DFT results

When monoclinic PtZrVTe6 (Cm) is calculated with r2SCAN+rVV10, the average distance from each atom to its closest neighbor is 2.719 angstrom and the average distance from the Pt site to its 6 nearest neighbors is 2.718 angstrom.
We ran r²SCAN on tetragonal Al3Cu4 (I4/mmm) (keeping the Ti3Cu4 lattice) and found that its average distance from each atom to its closest neighbor is 2.572 angstrom and its average Al-site bond length (first coordination sphere) is 2.786 angstrom.
We ran r²SCAN on tetragonal BaPtCdGa2 (I-4m2) (-2.25% uniaxial deformation along [110], cell otherwise fixed) and found that its average distance from each atom to its closest neighbor is 2.803 angstrom, its minimum distance from Ba to its nearest neighbors is 3.474 angstrom and its maximum distance from Ba to its first-shell neighbors is 3.550 angstrom.
We ran PBEsol on rhombohedral AuCuSO (R3m) (keeping the LaCuSO lattice) and found that its average distance from each atom to its closest neighbor is 2.109 angstrom and its average distance from the Au site to its 3 nearest neighbors is 2.563 angstrom.